Calculated properties

CoP$_3$ [Im$\bar{3}$], r2SCAN-optimized structure / HSE06 with spin-orbit coupling / calculated direct gap E$_g$^dir: 0.58 eV
Bi$_2$Sr$_2$O$_5$ [Pnma], r2SCAN-optimized structure / LC-ωPBE / calculated direct gap E$_g$^dir: 7.98 eV